Calculated properties

## Sr3Pd3Ga8 (C2/m)
r2SCAN meta-GGA results
ρλ along the worst axis: 49.0 ×10⁻¹⁶ Ω m²

## KYBeF6 (P21/m)
r2SCAN meta-GGA results
theoretical energy gap: 8.40 eV